Q: What does PET-OMat-S (machine-learned potential) give for hexagonal Ta2VFe3 (space group P63/mmc, #194)?
A: The cell volume per atom is 13 Å3/atom.

Q: What does HSE06 give for a substitutional Ge impurity at the Ga site (Ge_Ga) (site 1 of 3) in rhombohedral MnGa (space group R-3m, #166) (substitution level 1/13)?
A: The mean density of states in a window of roughly ±0.4 eV centred on E_F is 0.411 states/eV per atom, the spin polarisation in the vicinity of the Fermi level is -53.46 %, the net magnetic moment of the simulation cell (spin only) is 43.87 μ_B and the maximum atom-resolved spin moment is 3.692 μ_B.

Task: estimate the LAK result for monoclinic Ca3Hf2SnN6 (space group C2/m, #12).
Answer: formation energy from the elements -1.4 eV per atom

Q: What does MACE-MPA-0 (machine-learned potential) give for monoclinic In2GaTe3 (space group C2/m, #12)?
A: The bulk elastic modulus is 37 GPa.

Task: estimate the r2SCAN result for the (10-10) surface of Al2GaB3N6 (space group P31m) (4.3 Å film).
Answer: E_surf 1.6 J/m2

Task: estimate the PBEsol result for I substituting for Cl (3-fold site) in CsBeCl3 (space group C2/m) (1 in 18).
Answer: substitution energy 1.2 eV

Q: What does optPBE-vdW give for a neutral Cu monovacancy (V_Cu) (next to 8 Al, 5 Cu and 1 Mn) in tetragonal MnCu3Al4 (space group P4/mmm, #123) (32 atoms/cell)?
A: The mean density of states in a window of roughly ±0.4 eV centred on E_F is 0.379 states/eV per atom, the spin polarisation in the vicinity of the Fermi level is -17.33 %, the net magnetic moment of the simulation cell (spin only) is 10.04 μ_B and the maximum atom-resolved spin moment is 2.524 μ_B.

Q: What does r2SCAN give for a (0001) film of CrPd3Cu3 (about 11 Å thick (on the ordered crystal's own axes), with V for the outermost Cr)?
A: The work function is 4.8 eV.

Q: What does r2SCAN give for a neutral W-on-Pd antisite (site 1 of 5) in WPd12Sn3 (space group P4/mmm) (32-atom cell)?
A: The mean density of states in a window of roughly ±0.4 eV centred on E_F is 0.505 states/eV per atom.

Task: estimate the HSE06 result for the (11-20) surface of KNaPH (space group P3m1) (14.9 Å film).
Answer: electron affinity 1.6 eV

Task: estimate the r2SCAN result for Zn substituting for Ga in L12 ScGa3 (space group Pm-3m) (1 in 24).
Answer: mean density of states in a window of roughly ±0.4 eV centred on E_F 0.315 states/eV per atom

Task: estimate the r2SCAN result for triclinic MgIn2SeSTe2 (space group P1, #1).
Answer: G_VRH 14.64 GPa, VRH-averaged elastic modulus E 37.46 GPa, E_mix (ref. MgIn2Se2Te2 and MgIn2S2Te2, both C2) 0.284 meV/atom, VRH Poisson's ratio 0.280, longitudinal sound velocity v_l (polycrystalline) 3.214 km s⁻¹ and S-wave velocity of the polycrystalline material 1.778 km s⁻¹

Task: estimate the r2SCAN result for a substitutional Nb impurity at the Ta site (Nb_Ta) in tetragonal Ta2Pd9Te (space group P4/mmm, #123) (substitution level 1/4).
Answer: lattice parameter a 3.958 Å, unit-cell edge length c 12.21 Å, average distance from the impurity site to the 12 nearest atoms 2.774 Å and relative variation of the volume per atom 0.044 %

Q: What does vdW-DF2 give for a neutral Sc-on-Rh antisite defect (Sc_Rh) (14-fold site) in rhombohedral Sc3Rh4Cu (space group R-3m, #166) (32 atoms/cell)?
A: The mean density of states in a window of roughly ±0.4 eV centred on E_F is 0.437 states/eV per atom.

Task: estimate the PET-MAD-S 1.6 (machine-learned potential) result for the (10-10) surface plane of hexagonal Zr6PdTe2 (space group P-62m, #189) (13.3 Å thick layer).
Answer: E_surf 1.3 J/m2

Task: estimate the PBEsol result for a neutral Cl monovacancy (V_Cl) in rhombohedral Fr2HCl (space group R-3m, #166) (28 atoms/cell) (remark: doubtful: the moment doesn't fit the electron count, so bands are partly filled on this k-mesh).
Answer: net magnetic moment of the simulation cell (spin only) 0.750 μ_B and maximum atom-resolved spin moment 0.013 μ_B